First-principles data

PBE+D3(BJ) run on (10-10)-oriented hexagonal MgZnSe2 surface (P63mc), slab thickness = 7.2 Å (remark: doubtful: it includes the strain energy of another functional's geometry) finished: surface energy γ = 0.61 J/m2
DFT (PBEsol) run on (001)-oriented orthorhombic chromium monoboride surface, slab thickness = 7.2 Å (remark: doubtful) finished: surface energy γ = 4.40 J/m2
WC run on Mg2CdZnO4 (Cm), (010) surface, 6.7 Å film (remark: doubtful: it includes the strain energy of another functional's geometry) finished: surface energy γ = 1.23 J/m2
MACE-MPA-0 (machine-learned potential) run on (110)-oriented tetragonal HfTiN2 surface (P4/mmm), slab thickness = 4.3 Å finished: surface energy γ = 1.37 J/m2
DFT (PBE) run on (11-20)-oriented 1H-CaAlSi surface (P-6m2), slab thickness = 8.4 Å finished: surface energy γ = 0.99 J/m2
PET-MAD-S 1.6+D3(BJ) (machine-learned potential) run on beta-Ge3N4 (P63/m), (0001) surface, 4.6 Å film finished: surface energy γ = 2.49 J/m2
PET-OMat-S+D3(BJ) (machine-learned potential) run on (001)-oriented orthorhombic AgTaS3 surface (Pnma), slab thickness = 12.3 Å finished: surface energy γ = 0.32 J/m2
r2SCAN meta-GGA run on (001)-oriented rocksalt lead telluride surface, slab thickness = 19.3 Å (remark: doubtful: it includes the strain energy of another functional's geometry) finished: surface energy γ = 0.20 J/m2
DFT-LDA run on (001)-oriented rocksalt indium nitride surface, slab thickness = 11.6 Å (remark: doubtful: it includes the strain energy of another functional's geometry) finished: surface energy γ = 1.09 J/m2
EAM (force field) run on (110)-oriented tetragonal PtNi2 surface (I4/mmm), slab thickness = 9.3 Å finished: surface energy γ = 2.37 J/m2
PET-OMat-S (machine-learned potential) run on (11-20)-oriented rhombohedral In4GaAs2Sb3 surface (R3m), slab thickness = 6.8 Å finished: surface energy γ = 0.35 J/m2
PET-MAD-S 1.6 (machine-learned potential) run on (11-20)-oriented trigonal GeSi4C surface (P3m1), slab thickness = 5.5 Å finished: surface energy γ = 1.22 J/m2